Computed values

r²SCAN run on RuSi0.5Hf0.5 (space group Pm-3m), disordered solid solution finished: mean first-shell distance R for Ru–Si pairs = 2.63 Å, mean first-shell distance R for Ru–Hf pairs = 2.71 Å
r²SCAN+rVV10 with HSE06 band edges run on 2H-MoS2 (space group P63/mmc), Cl on S's site, in the growth that favours it most finished: formation energy at the VBM for charge state +1 = 0.50 eV, formation energy at the VBM for charge state 0 = 1.48 eV, formation energy at the VBM for charge state -1 = 2.96 eV
r²SCAN+rVV10 run on α-GeTe (space group R3m), (11-20) surface, ending in GeTe over GeTe finished: surface formation energy = 0.5 J/m²
r²SCAN with HSE06 band edges run on Ruddlesden–Popper Sr3Ti2O7, point defect O_i, optimal growth conditions for forming the defect finished: formation energy at the VBM for charge state +1 = 1.00 eV, formation energy at the VBM for charge state 0 = 1.83 eV, formation energy at the VBM for charge state -1 = 4.43 eV, formation energy at the VBM for charge state -2 = 6.49 eV
r²SCAN with HSE06 band edges run on alpha-TeO2 (space group P41212), O vacancy (remark: further charges may be stable) finished: zero-phonon line (ZPL) for electron capture at q = +2 = 2.20 eV, reorganization energy for electron capture by the q = +2 defect = 1.46 eV, mean phonon energy of the q → q − 1 electron-capture transition with q = +2 = 29 meV, Huang–Rhys factor (lower bound) for electron capture in the +2 charge state = 51.2, classical NMP barrier (e⁻ capture, initial charge state +2) = 0.09 eV, PL band maximum ħω_max for radiative capture of a CBM electron in charge state +2 = 0.73 eV
r²SCAN+U run on α-MnMoO4 (space group C2/m), (001) surface, ending in O over Mo, from the bulk band edges finished: EA = 4.3 eV
PBE0 run on wurtzite AlN (space group P63mc), Zr on Al's site next to a vacancy of Al (remark: v_Al can rearrange into a lower defect) finished: association energy ((Zr_Al-Vac_Al)^{2+} formed from Zr_Al^{+} + Vac_Al^{+}, positive if bound) = -0.53 eV, association energy ((Zr_Al-Vac_Al)^{+} formed from Zr_Al^{+} + Vac_Al^{0}, positive if bound) = 0.41 eV, association energy ((Zr_Al-Vac_Al)^{0} formed from Zr_Al^{+} + Vac_Al^{-}, positive if bound) = 1.41 eV, association energy ((Zr_Al-Vac_Al)^{-} formed from Zr_Al^{+} + Vac_Al^{2-}, positive if bound) = 1.81 eV, association energy ((Zr_Al-Vac_Al)^{2-} formed from Zr_Al^{+} + Vac_Al^{3-}, positive if bound) = 2.23 eV
HSE run on La3BiO3 (space group C2/m), (010) surface, ending in La3BiO3 over La3BiO3, from the bulk band edges finished: EA = 1.6 eV
r²SCAN with HSE06 band edges run on trigonal BaGaSnH (space group P3m1), point defect Vac_Sn, chemical potential limit: equilibrium with host decomposition phases finished: formation energy at the VBM for charge state +4 = 2.90 eV, formation energy at the VBM for charge state +3 = 2.56 eV, formation energy at the VBM for charge state +2 = 2.06 eV, formation energy at the VBM for charge state +1 = 2.03 eV, formation energy at the VBM for charge state 0 = 2.09 eV, formation energy at the VBM for charge state -1 = 2.45 eV
r²SCAN+rVV10 run on C28H28Br2Cd2N4O10 (space group P-1), (101) surface, ending in half a plane of H over H, O, H, half a plane of H and 2 H finished: calculated surface bandgap E_g = 3.08 eV
r²SCAN run on triclinic Mg4VN4 (221) (space group P-1), terminated by N over MgVN, from the bulk band edges finished: ionization potential = 3.3 eV
r²SCAN+rVV10 run on monoclinic NiZr2Se6 (space group C2/m) finished: formation energy = -1.0 eV/atom
r²SCAN+rVV10 run on orthorhombic VOF3 (space group Cmc2_1) finished: calculated monolayer energy gap = 3.39 eV, calculated minimum vertical band gap of the free-standing layer = 3.45 eV
r²SCAN+rVV10 run on Ga2SiTe (space group I-42d), (101) surface, ending in half a plane of Ga over Te, from the bulk band edges finished: EA = 3.7 eV
r²SCAN+rVV10 run on 1T-CoTe2 (01-13), terminated by Te over Co finished: surface formation energy = 0.6 J/m²
HSE run on Cd0.938Pd0.062Se (space group P6_3mc), disordered solid solution finished: calculated E_gap = 0.8 eV
r²SCAN with HSE06 band edges run on Y3Al5O12 garnet, point defect La_Al, Wyckoff 16a (0, 0, 0), at the chemical potential limit that most favors the defect (remark: further charges may be stable) finished: formation energy at the VBM for charge state +1 = 2.12 eV, formation energy at the VBM for charge state 0 = 3.08 eV
DD-RSH-CAM run on CsNa8B21O36 (space group I-4), N on O's site, site 8g at 0.07 0.2 0.53 finished: (2+/+) charge transition level above the VBM = 0.60 eV, (2+/+) charge transition level below the CBM = 9.05 eV, (+/0) charge transition level above the VBM = 2.16 eV, donor ionization energy (+/0) = 7.48 eV, acceptor ionization energy (0/-) = 5.07 eV, (0/-) charge transition level below the CBM = 4.58 eV
r²SCAN with HSE06 band edges run on tetragonal Ba3In2O6 (space group I4/mmm), point defect Vac_Ba, site 4e, (x, y, z) = (0, 0, 0.18), μ limit with the lowest defect E_form (remark: further charges may be stable) finished: midgap formation energy = 2.75 eV
r²SCAN with HSE06 band edges run on H-LaBO3 (space group P2_1/m), point defect Be_B finished: number of unpaired electrons in the +1 charge state = 0.00, number of unpaired electrons in the 0 charge state = 1, number of unpaired electrons in the -1 charge state = 0.00
r²SCAN run on orthorhombic Ba2Y3Si2O8F5 (100) (space group Pba2), terminated by F over O finished: surface formation energy = 1.1 J/m²
r²SCAN run on NiIr2F9 (space group P321) finished: formation energy = -1.7 eV/atom
r²SCAN run on beta-Li3TaO4 (110), terminated by Li2O2 over Li finished: calculated surface bandgap E_g = 4.69 eV
r²SCAN+rVV10 run on Ba2TiS4 (space group P21/m), (001) surface, ending in Ba over S, from the bulk band edges finished: ionization potential = 4.6 eV